We ran r2SCAN+rVV10 on a surface Cu atom (bonded to H and 8 Cu, and to Si of the adsorbate; 0.1 Å above the adsorbate-free surface's top heavy atom) beside reacted SiHCl3 (split into Cl2HSi (on Cu) and Cl (on Cu)) on Cu(100) (clean surface) (θ = 0.99 nm⁻²) (remark: other products may be lower) and found that its d(Cu–H) is 1.67 Å, its shortest Cu-Cu bond distance is 2.49 Å, its Cu-Cu bond length (max) is 2.65 Å and its Cu–Si(ads) bond length is 2.39 Å.